Simulation summary

Compound; Method; Remark; Ballistic conductance per area (across the (001) plane) [×10¹⁵ S/m²]; Ballistic conductance per area (across the (110) plane) [×10¹⁵ S/m²]; Ballistic conductance per area (across the (111) plane) [×10¹⁵ S/m²]; Ballistic conductance per area (mean over all planes) [×10¹⁵ S/m²]
CsCl-type RuSi; r2SCAN with spin–orbit coupling; not checked against measurements; 0.417; 0.408; 0.412; 0.411